Within r2SCAN, an O atom (bonded to 2 Ga and 1 Zn; 3.03 Å from the defect) at an O vacancy (charge +2; the missing O was bonded to 2 Ga and 1 Zn; nearest metals Zn at 1.8 Å, Ga at 2.1 Å, Ga at 2.6 Å, Zn at 3.0 Å and Ga at 3.3 Å) in amorphous Ga-Zn mixed oxide with a molar Ga-to-Zn ratio of 2:1 (remark: not checked against measurements; a learned potential made the glass; without the cell's charged background, about 0.2 eV higher per unit of positive charge; with the core hole its sign may differ) is found to have an O 1s binding energy shift in the initial-state approximation, relative to the O mean in the pristine film of -0.08 eV and a change in the atom's initial-state O 1s binding energy on introducing the defect of 0.04 eV.

An O atom (of a hydroxyl; neighbours In at 2.10 Å (which has 6 O), In at 2.14 Å (5 O); H at 0.995 Å; 1.0 Å from the defect) at interstitial H (charge +1; as a hydroxyl; nearest metals Zn at 2.6 Å, In at 2.6 Å, Ga at 2.6 Å, In at 2.7 Å and Zn at 2.8 Å) in amorphous form of InGaZnO<sub>4</sub> was studied in r2SCAN (remark: not checked against measurements; a learned potential made the glass; includes a lasting rearrangement of the glass; without the cell's charged background, about 0.2 eV higher per unit of positive charge; with the core hole its sign may differ), where its O 1s binding energy shift in the initial-state approximation, relative to the O mean in the pristine film equals -0.05 eV and its change in the atom's initial-state O 1s binding energy on introducing the defect equals 0.51 eV.

An O atom (bonded to 4 In; 2.93 Å from the defect) at interstitial H (charge -1; as H on metal; nearest metals In at 1.8 Å, In at 1.9 Å, In at 3.0 Å, In at 3.1 Å and In at 3.1 Å) in amorphous In-Ga oxide (In:Ga = 3:1) was studied in r2SCAN (remark: not checked against measurements; a learned potential made the glass; usually not the lowest form at this charge; without the cell's charged background, about 0.2 eV higher per unit of positive charge; with the core hole its sign may differ), where its O 1s binding energy shift in the initial-state approximation, relative to the O mean in the pristine film equals -0.35 eV and its change in the atom's initial-state O 1s binding energy on introducing the defect equals -0.17 eV.

An O atom (bonded to 1 Ga and 2 Zn; 3.26 Å from the defect) at interstitial H (charge -1; as H on metal; nearest metals Ga at 1.7 Å, Zn at 1.8 Å, Ga at 2.8 Å, Ga at 3.0 Å and Ga at 3.1 Å) in amorphous In-Ga-Zn oxide (In:Ga:Zn = 1:4:1) was studied in r2SCAN (remark: not checked against measurements; a learned potential made the glass; usually not the lowest form at this charge; without the cell's charged background, about 0.2 eV higher per unit of positive charge; with the core hole its sign may differ), where its O 1s binding energy shift in the initial-state approximation, relative to the O mean in the pristine film equals -0.84 eV and its change in the atom's initial-state O 1s binding energy on introducing the defect equals 0.00 eV.

An O atom (bonded to 2 In, 1 Ga and 1 Zn; 3.03 Å from the defect) at an O vacancy holding two H (charge +2; as one H on metal and a hydroxyl; the missing O was bonded to 1 In, 2 Ga and 1 Zn; nearest metals Ga at 1.7 Å, Zn at 2.0 Å, In at 2.2 Å, Ga at 2.9 Å and In at 3.8 Å) in In-Ga-Zn oxide (amorphous, 2:1:1 metal atomic ratio) was studied in r2SCAN (remark: not checked against measurements; a learned potential made the glass; without the cell's charged background, about 0.2 eV higher per unit of positive charge; with the core hole its sign may differ), where its O 1s binding energy shift in the initial-state approximation, relative to the O mean in the pristine film equals 0.68 eV and its change in the atom's initial-state O 1s binding energy on introducing the defect equals 0.18 eV.

An O atom (bonded to 1 Ga and 2 Zn; 3.11 Å from the defect) at interstitial H (charge -1; as a hydroxyl; nearest metals Ga at 2.3 Å, Ga at 2.4 Å, Ga at 2.6 Å, Ga at 2.7 Å and Zn at 3.1 Å) in amorphous Ga-Zn mixed oxide with a molar Ga-to-Zn ratio of 5:1 was studied in r2SCAN (remark: not checked against measurements; a learned potential made the glass; metals trap two of the electrons; without the cell's charged background, about 0.2 eV higher per unit of positive charge; with the core hole its sign may differ), where its O 1s binding energy shift in the initial-state approximation, relative to the O mean in the pristine film equals -0.18 eV and its change in the atom's initial-state O 1s binding energy on introducing the defect equals 0.05 eV.

Within r2SCAN, an O atom (bonded to 3 In and 1 Zn; 2.89 Å from the defect) at interstitial H (charge -1; as H on metal; nearest metals In at 1.8 Å, Ga at 2.4 Å, Ga at 2.9 Å, In at 2.9 Å and Zn at 3.0 Å) in In-Ga-Zn oxide (amorphous, 3:2:1 metal atomic ratio) (remark: not checked against measurements; a learned potential made the glass; usually not the lowest form at this charge; without the cell's charged background, about 0.2 eV higher per unit of positive charge; with the core hole its sign may differ) is found to have an O 1s binding energy shift in the initial-state approximation, relative to the O mean in the pristine film of 0.15 eV and a change in the atom's initial-state O 1s binding energy on introducing the defect of 0.04 eV.

An O atom (bonded to 1 Ga and 2 Zn; 3.18 Å from the defect) at an O vacancy holding one H (charge +1; as H on metal; the missing O was bonded to 4 Zn; nearest metals Zn at 1.9 Å, Zn at 2.0 Å, Zn at 2.0 Å, Zn at 2.4 Å and Zn at 3.1 Å) in amorphous Ga-Zn oxide (Ga:Zn = 1:5) was studied in r2SCAN (remark: not checked against measurements; a learned potential made the glass; without the cell's charged background, about 0.2 eV higher per unit of positive charge; with the core hole its sign may differ), where its O 1s binding energy shift in the initial-state approximation, relative to the O mean in the pristine film equals -0.39 eV and its change in the atom's initial-state O 1s binding energy on introducing the defect equals -0.04 eV.

Within r2SCAN, an O atom (bonded to 1 In and 2 Ga; 2.78 Å from the defect) at interstitial H (charge +1; as a hydroxyl; nearest metals Ga at 2.4 Å, Ga at 2.5 Å, Ga at 2.6 Å, In at 2.8 Å and Zn at 2.8 Å) in In-Ga-Zn oxide (amorphous, 2:3:1 metal atomic ratio) (remark: not checked against measurements; a learned potential made the glass; without the cell's charged background, about 0.2 eV higher per unit of positive charge; with the core hole its sign may differ) is found to have an O 1s binding energy shift in the initial-state approximation, relative to the O mean in the pristine film of -0.34 eV and a change in the atom's initial-state O 1s binding energy on introducing the defect of 0.04 eV.

An O atom (bonded to 2 Ga and 1 Zn; 2.68 Å from the defect) at an O vacancy holding two H (charge +2; as one H on metal and a hydroxyl; the missing O was bonded to 2 Ga and 1 Zn; nearest metals Ga at 1.8 Å, Ga at 1.9 Å, Zn at 2.6 Å, Zn at 3.2 Å and Ga at 3.4 Å) in In-Ga-Zn oxide (amorphous, 1:3:6 metal atomic ratio) was studied in r2SCAN (remark: not checked against measurements; a learned potential made the glass; without the cell's charged background, about 0.2 eV higher per unit of positive charge; with the core hole its sign may differ), where its O 1s binding energy shift in the initial-state approximation, relative to the O mean in the pristine film equals 0.71 eV and its change in the atom's initial-state O 1s binding energy on introducing the defect equals 0.34 eV.

Within r2SCAN, an O atom (bonded to 1 In and 2 Ga; 3.45 Å from the defect) at an O vacancy (charge 0; the missing O was bonded to 1 In and 2 Ga; nearest metals Ga at 1.6 Å, Ga at 2.1 Å, In at 2.2 Å, Ga at 3.0 Å and Ga at 3.3 Å) in amorphous In-Ga mixed oxide with a molar In-to-Ga ratio of 1:5 (remark: not checked against measurements; a learned potential made the glass; with the core hole its sign may differ) is found to have an O 1s binding energy shift in the initial-state approximation, relative to the O mean in the pristine film of -0.02 eV and a change in the atom's initial-state O 1s binding energy on introducing the defect of -0.23 eV.

Within r2SCAN, an O atom (bonded to 1 In and 2 Ga; to 1 In and 3 Ga without the defect; 3.33 Å from the defect) at an O vacancy holding one H (charge -1; as H on metal; the missing O was bonded to 2 In and 1 Ga; nearest metals In at 1.6 Å, Ga at 1.8 Å, In at 2.5 Å, Ga at 3.1 Å and Ga at 3.3 Å) in amorphous In-Ga mixed oxide with a molar In-to-Ga ratio of 1:2 (remark: not checked against measurements; a learned potential made the glass; metals trap two of the electrons, and in HSE06 such forms are almost never as stable as charge +1; without the cell's charged background, about 0.2 eV higher per unit of positive charge; with the core hole its sign may differ) is found to have an O 1s binding energy shift in the initial-state approximation, relative to the O mean in the pristine film of -0.39 eV and a change in the atom's initial-state O 1s binding energy on introducing the defect of -0.38 eV.

An O atom (bonded to 1 In, 1 Ga and 1 Zn; to 2 In and 1 Ga without the defect; 1.99 Å from the defect) at an O vacancy (charge +2; the missing O was bonded to 2 In, 1 Ga and 1 Zn; nearest metals Zn at 2.2 Å, Ga at 2.3 Å, In at 2.5 Å, In at 2.5 Å and Ga at 3.2 Å) in In-Ga-Zn oxide (amorphous, 4:1:1 metal atomic ratio) was studied in r2SCAN (remark: not checked against measurements; a learned potential made the glass; includes a lasting rearrangement of the glass; without the cell's charged background, about 0.2 eV higher per unit of positive charge; with the core hole its sign may differ), where its O 1s binding energy shift in the initial-state approximation, relative to the O mean in the pristine film equals 0.01 eV and its change in the atom's initial-state O 1s binding energy on introducing the defect equals -0.06 eV.

Within r2SCAN, an O atom (bonded to 4 In; 2.44 Å from the defect) at interstitial H (charge -1; as a hydroxyl; nearest metals In at 2.6 Å, In at 2.7 Å, In at 2.7 Å, In at 2.9 Å and In at 2.9 Å) in amorphous form of In<sub>2</sub>O<sub>3</sub> (remark: not checked against measurements; a learned potential made the glass; metals trap two of the electrons, and in HSE06 such forms are almost never as stable as charge +1; includes a lasting rearrangement of the glass; without the cell's charged background, about 0.2 eV higher per unit of positive charge; with the core hole its sign may differ) is found to have an O 1s binding energy shift in the initial-state approximation, relative to the O mean in the pristine film of -0.34 eV and a change in the atom's initial-state O 1s binding energy on introducing the defect of -0.31 eV.

An O atom (bonded to 1 In and 2 Zn; 3.15 Å from the defect) at an O vacancy holding one H (charge -1; as H on metal; the missing O was bonded to 1 In and 2 Zn; nearest metals Zn at 1.8 Å, In at 2.4 Å, Zn at 2.4 Å, In at 3.4 Å and Zn at 3.7 Å) in amorphous In-Zn oxide (In:Zn = 1:1) was studied in r2SCAN (remark: not checked against measurements; a learned potential made the glass; it may ionize in a larger cell; metals trap two of the electrons, and in HSE06 such forms are almost never as stable as charge +1; without the cell's charged background, about 0.2 eV higher per unit of positive charge; with the core hole its sign may differ), where its O 1s binding energy shift in the initial-state approximation, relative to the O mean in the pristine film equals -0.47 eV and its change in the atom's initial-state O 1s binding energy on introducing the defect equals -0.26 eV.

An O atom (bonded to 3 Ga; 4.00 Å from the defect) at an O vacancy holding one H (charge -1; as H on metal; the missing O was bonded to 3 Ga; nearest metals Ga at 1.4 Å, Ga at 1.7 Å, Ga at 2.1 Å, Ga at 3.1 Å and Ga at 3.5 Å) in amorphous form of Ga<sub>2</sub>O<sub>3</sub> was studied in r2SCAN (remark: not checked against measurements; a learned potential made the glass; metals trap two of the electrons; without the cell's charged background, about 0.2 eV higher per unit of positive charge; with the core hole its sign may differ), where its O 1s binding energy shift in the initial-state approximation, relative to the O mean in the pristine film equals 0.20 eV and its change in the atom's initial-state O 1s binding energy on introducing the defect equals -0.18 eV.

An O atom (bonded to 3 In; 3.80 Å from the defect) at interstitial H (charge -1; as a hydroxyl; nearest metals In at 2.8 Å, In at 2.8 Å, In at 3.0 Å, In at 3.0 Å and In at 3.2 Å) in amorphous In-Ga mixed oxide with a molar In-to-Ga ratio of 2:1 was studied in r2SCAN (remark: not checked against measurements; a learned potential made the glass; metals trap two of the electrons, and in HSE06 such forms are almost never as stable as charge +1; includes a lasting rearrangement of the glass; without the cell's charged background, about 0.2 eV higher per unit of positive charge; with the core hole its sign may differ), where its O 1s binding energy shift in the initial-state approximation, relative to the O mean in the pristine film equals -0.39 eV and its change in the atom's initial-state O 1s binding energy on introducing the defect equals -0.05 eV.

Within r2SCAN, an O atom (bonded to 3 In and 1 Zn; to 2 In and 1 Zn without the defect; 3.94 Å from the defect) at interstitial H (charge -1; as H on metal; nearest metals In at 1.9 Å, In at 2.0 Å, In at 2.9 Å, Zn at 3.1 Å and Zn at 3.4 Å) in amorphous In-Zn mixed oxide with a molar In-to-Zn ratio of 5:1 (remark: not checked against measurements; a learned potential made the glass; usually not the lowest form at this charge; without the cell's charged background, about 0.2 eV higher per unit of positive charge; with the core hole its sign may differ) is found to have an O 1s binding energy shift in the initial-state approximation, relative to the O mean in the pristine film of 0.19 eV and a change in the atom's initial-state O 1s binding energy on introducing the defect of 0.22 eV.

Within r2SCAN, an O atom (bonded to 4 Zn; 3.30 Å from the defect) at an O vacancy with one H 3.5 Å away (charge -1; as H on metal; the missing O was bonded to 1 In and 3 Zn; the metals nearest to the vacant site are In at 1.6 Å, Zn at 1.9 Å, Zn at 2.6 Å, Zn at 2.6 Å and Zn at 3.0 Å) in amorphous In-Zn mixed oxide with a molar In-to-Zn ratio of 1:5 (remark: not checked against measurements; a learned potential made the glass; metals trap two of the electrons, and in HSE06 such forms are almost never as stable as charge +1; includes a lasting rearrangement of the glass; without the cell's charged background, about 0.2 eV higher per unit of positive charge; with the core hole its sign may differ) is found to have an O 1s binding energy shift in the initial-state approximation, relative to the O mean in the pristine film of 0.18 eV and a change in the atom's initial-state O 1s binding energy on introducing the defect of 0.31 eV.

An O atom (bonded to 1 Ga and 3 Zn; 2.46 Å from the defect) at an O vacancy (charge +2; the missing O was bonded to 1 Ga and 2 Zn; nearest metals Zn at 1.8 Å, Ga at 1.9 Å, Zn at 2.2 Å, Ga at 3.1 Å and Zn at 3.4 Å) in amorphous Ga-Zn mixed oxide with a molar Ga-to-Zn ratio of 1:2 was studied in r2SCAN (remark: not checked against measurements; a learned potential made the glass; includes a lasting rearrangement of the glass; without the cell's charged background, about 0.2 eV higher per unit of positive charge; with the core hole its sign may differ), where its O 1s binding energy shift in the initial-state approximation, relative to the O mean in the pristine film equals 0.32 eV and its change in the atom's initial-state O 1s binding energy on introducing the defect equals 0.63 eV.

An O atom (bonded to 1 Ga and 2 Zn; 2.77 Å from the defect) at an O vacancy holding one H (charge +1; as H on metal; the missing O was bonded to 1 Ga and 2 Zn; nearest metals Ga at 1.7 Å, Zn at 2.0 Å, Zn at 2.2 Å, Zn at 2.9 Å and Zn at 3.8 Å) in amorphous Ga-Zn oxide (Ga:Zn = 1:1) was studied in r2SCAN (remark: not checked against measurements; a learned potential made the glass; without the cell's charged background, about 0.2 eV higher per unit of positive charge; with the core hole its sign may differ), where its O 1s binding energy shift in the initial-state approximation, relative to the O mean in the pristine film equals 0.01 eV and its change in the atom's initial-state O 1s binding energy on introducing the defect equals 0.41 eV.

Within r2SCAN, an O atom (bonded to 1 In, 1 Ga and 1 Zn; 3.99 Å from the defect) at interstitial H (charge -1; as H on metal; nearest metals Zn at 1.7 Å, In at 1.9 Å, Zn at 2.9 Å, Zn at 3.4 Å and Ga at 3.5 Å) in amorphous In-Ga-Zn oxide (In:Ga:Zn = 2:1:3) (remark: not checked against measurements; a learned potential made the glass; usually not the lowest form at this charge; includes a lasting rearrangement of the glass; without the cell's charged background, about 0.2 eV higher per unit of positive charge; with the core hole its sign may differ) is found to have an O 1s binding energy shift in the initial-state approximation, relative to the O mean in the pristine film of 0.05 eV and a change in the atom's initial-state O 1s binding energy on introducing the defect of -0.14 eV.

An O atom (bonded to 3 In; 3.82 Å from the defect) at an O vacancy (charge +2; the missing O was bonded to 3 In and 1 Ga; nearest metals In at 2.4 Å, In at 2.4 Å, Ga at 2.5 Å, In at 2.6 Å and Ga at 3.1 Å) in amorphous In-Ga mixed oxide with a molar In-to-Ga ratio of 1:1 was studied in r2SCAN (remark: not checked against measurements; a learned potential made the glass; includes a lasting rearrangement of the glass; without the cell's charged background, about 0.2 eV higher per unit of positive charge; with the core hole its sign may differ), where its O 1s binding energy shift in the initial-state approximation, relative to the O mean in the pristine film equals 0.10 eV and its change in the atom's initial-state O 1s binding energy on introducing the defect equals 0.04 eV.

An O atom (bonded to 4 In; 3.20 Å from the defect) at an O vacancy with one H 2.1 Å away (charge -1; as H on metal; the missing O was bonded to 2 In and 2 Zn; the metals nearest to the vacant site are In at 1.4 Å, Zn at 2.2 Å, Zn at 2.6 Å, Zn at 2.7 Å and In at 2.7 Å) in In-Ga-Zn oxide (amorphous, 5:1:6 metal atomic ratio) was studied in r2SCAN (remark: not checked against measurements; a learned potential made the glass; the structure isn't a minimum in HSE06; it may ionize in a larger cell; metals trap two of the electrons, and in HSE06 such forms are almost never as stable as charge +1; without the cell's charged background, about 0.2 eV higher per unit of positive charge; with the core hole its sign may differ), where its O 1s binding energy shift in the initial-state approximation, relative to the O mean in the pristine film equals 0.02 eV and its change in the atom's initial-state O 1s binding energy on introducing the defect equals 0.05 eV.